Calculated properties

Within harmonic transition-state theory on RPBE//rev-vdW-DF2, the reaction CHCCH* + O* → CHCC* + OH* on Mo(321) is found to have a log10(k$_{f}$/s⁻¹) at 200 °C, per site at unit coverages of 0.1, a log10(k$_{f}$/s⁻¹) at 300 °C, per site at unit coverages of 2.4, a log10(k$_{f}$/s⁻¹) at 400 °C, per site at unit coverages of 4.0 and a 300 °C reverse rate constant per site at unit coverages, log10(k/s⁻¹) of 3.1.
Within harmonic transition-state theory on r²SCAN+rVV10//rev-vdW-DF2, *NH$_{3}$ + *O → *NH$_{2}$ + *OH on Ru(10-15) (remark: the same calculation in rev-vdW-DF2 missed its lab check on barriers) is found to have a log10(k$_{f}$/s⁻¹) at 200 °C, per site at unit coverages of 2.3, a log10(k$_{f}$/s⁻¹) at 300 °C, per site at unit coverages of 4.1, a log10(k$_{f}$/s⁻¹) at 400 °C, per site at unit coverages of 5.3 and a 300 °C reverse rate constant per site at unit coverages, log10(k/s⁻¹) of 2.5.